compound & symmetry & method & remark & result \\
\hline
PdNiS4 & #15 & r2SCAN+rVV10 & - & ρλ product along the least favorable axis 513 ×10⁻¹⁶ Ω m² \\
HfZrIn2 & Cmmm & r²SCAN & - & 5p-projected electron count per In site in the occupied bands 2.3; centroid of the occupied In 5p PDOS (EF = 0) -2.99 eV \\
Hf5C4N & #71 & r²SCAN & - & shear elastic modulus 205 GPa; Young's modulus of elasticity 484 GPa; ν 0.18; mass density 12.9 g/cm^3; bulk modulus −V(∂P/∂V) 253 GPa; AU 0.01 \\
RuPrBa2O6 & #225 & r²SCAN & - & conduction-band effective mass 0.82 mₑ \\
C12H13NO3S & #4 & r2SCAN+rVV10 & - & mean atoms-in-molecules (AIM) basin volume for C 9.2 Å3; mean atoms-in-molecules (AIM) basin volume for H 6.3 Å3; mean atoms-in-molecules (AIM) basin volume for O 16.9 Å3; mean atoms-in-molecules (AIM) basin volume for N 14.1 Å3; mean atoms-in-molecules (AIM) basin volume for S 26.6 Å3 \\
Sn4Pd3MgCa2 & #115 & r²SCAN & - & NN Pd–Sn separation 2.62 Å; NN Mg–Sn separation 2.79 Å; NN Ca–Sn separation 3.38 Å \\
Co2NiLiF8 & #65 & r2SCAN+U & - & volume-specific absorption cross-section σ_abs/V of a small sphere in H₂O (400–700 nm) 1.9 μm²/μm³; volume-specific absorption cross-section σ_abs/V of a small sphere in H₂O (700–1350 nm) 0.42 μm²/μm³ \\
Ag2SnTeSe2 & Cmc21 & r2SCAN+rVV10 & - & C11 60.2 GPa; C12 38.5 GPa; C13 36.6 GPa; C22 62.4 GPa; C23 38.9 GPa; C33 77.3 GPa \\
CuSr & #194 & r2SCAN+rVV10 & - & reflectance at 450 nm 44 %; reflectance at 550 nm 65 %; reflectance at 633 nm 69 %; reflectance at 650 nm 70 % \\
Hf4ScN5 & #166 & r²SCAN & - & N_3d(EF) of Sc in states/(eV·Sc atom) 0.36; N_5d(EF) of Hf in states/(eV·Hf atom) 0.47; N_2p(EF) of N in states/(eV·N atom) 0.094 \\
NaGaC2O6 & #148 & r2SCAN shifted to the HSE06 gap & - & real part of the refractive index at 589 nm with the electric field perpendicular to c 1.74; n (E ∥ c, λ = 589 nm) 1.53 \\
Rb3K2NaBr6 & C2/m & r2SCAN+rVV10 & - & hole mass mh at 8 degrees from [101] 3.2 mₑ; hole effective mass perpendicular to that direction 3.4 mₑ \\
W2VAlO8 & #13 & r2SCAN+U & - & C11 386 GPa; C12 143 GPa; C13 172 GPa; C22 369 GPa; C23 186 GPa; C33 320 GPa \\
ordered La2In0.5Ga0.5 & #12 & r²SCAN & - & magnetic moment per atom 0.00 Bohr magnetons per atom \\
Mn2AcBa3O8 & #38 & r2SCAN+U & - & N_5d(EF) of Ba in states/(eV·Ba atom) 0.002; N_3d(EF) of Mn in states/(eV·Mn atom) 0.13; N_6d(EF) of Ac in states/(eV·Ac atom) 0.003; N_5f(EF) of Ac in states/(eV·Ac atom) 0.001; N_2p(EF) of O in states/(eV·O atom) 0.030 \\
AgTaS3 & Cmcm & r²SCAN & - & real dielectric function ε1(633 nm) 14; optical dielectric constant (imaginary part, 633 nm) 5.0 \\
TbLaTl2Se4 & #10 & r2SCAN+rVV10 shifted to the HSE06 gap & - & n∞ 2.71; high-frequency dielectric constant 7.35; n at 589 nm 2.97; long-wavelength refractive-index anisotropy 0.050; birefringence Δn at 589 nm 0.066; energy at which direct absorption first reaches 1 per micrometre 2.75 eV \\
YbBiBr6 & R3 & r2SCAN+rVV10 & - & maximum spin moment within an atomic sphere 0.79 Bohr magnetons \\
Ba3Zn2Bi4 & C2/m & r2SCAN+rVV10 & - & C44 27.4 GPa; C55 21.2 GPa; C66 18.6 GPa; C15 6.9 GPa; C25 3.2 GPa; C35 2.2 GPa \\
La2Mg6Ge3 & P-62m & r²SCAN & - & formation enthalpy -0.49 eV per atom \\
Pt4Ni3Ti & #139 & r²SCAN & - & N_3d(EF) of Ti in states/(eV·Ti atom) 0.45; N_3d(EF) of Ni in states/(eV·Ni atom) 1.51; N_5d(EF) of Pt in states/(eV·Pt atom) 0.52 \\
NaFe(SO4)F·2H2O & P21/m & r2SCAN+U & - & average net Bader charge per Na atom 0.91 e; average net Bader charge per Fe atom 1.57 e; average net Bader charge per H atom 0.63 e; average net Bader charge per S atom 4.06 e; average net Bader charge per O atom -1.38 e; average net Bader charge per F atom -0.82 e \\
HoNaCl4 & #13 & r2SCAN+rVV10 shifted to the HSE06 gap & 4f levels left out & energy at which direct absorption first reaches 1 per micrometre 6.35 eV; calculated absorption onset relative to the band gap 0.16 eV; energy at which direct absorption first reaches 10 per micrometre 6.62 eV; 589 nm absorption coefficient due to k-conserving transitions 0.00 per μm; ideal solar cell efficiency for a 0.5 μm thick absorber with direct absorption only 0.0 % \\
MgHgS2O8 & #12 & r²SCAN & - & formation enthalpy -1.64 eV per atom \\